DFT results

compound  functional  remark  energy change on moving from the terrace to the foot of the step [eV]
lone Ag adatom on stepped Ti(0001) at the B step (triangular microfacet)  RPBE  -  -0.173
lone Sn adatom on stepped Pt(111) at the B step (triangular microfacet)  r2SCAN+rVV10  the slab's magnetism may be an artefact  -0.520
single Ni adatom at a close-packed step of fcc Co(100)  RPBE  -  -0.367
one Sb adatom at the A step of Ir(111), the step with a square microfacet  RPBE  -  -0.875
lone Pd adatom on stepped Zn(0001) at the B step (triangular microfacet)  RPBE  a lower site may have been missed; the adatom is metastable, as it's lower once it enters or rearranges the surface  -0.533
one Mn adatom at the A step of Hf(0001), the step with a square microfacet  DFT (PBEsol)  functionals disagree on its spin  -0.879
a single Ti adatom at an A step (with a square microfacet) of Mg(0001)  RPBE  the adatom is metastable, as it's lower once it enters or rearranges the surface  -0.811
a single Mg adatom at a close-packed step of Ni(100)  r2SCAN+rVV10  -  -0.385
lone Mg adatom on stepped Cu(111) at the B step (triangular microfacet)  r2SCAN+rVV10  -  -0.595